| Formula | Symmetry | Theory | Shear modulus [GPa] | Young's modulus [GPa] |
|---|---|---|---|---|
| SrPtSb | P-6m2 | r2SCAN+rVV10 | 29 | 76 |